According to rev-vdW-DF2, SiH2Cl adsorbed on Si-terminated tetragonal MoSi2(112) precovered with 4.0 N(CH3)2 per nm² (1.24 nm² cell) has a minimum Si-Si bond length between adsorbate and surface of 2.37 Å, a max. Si-H bond length (adsorbate) of 1.50 Å and a Si–Cl bond length in the adsorbate of 2.12 Å.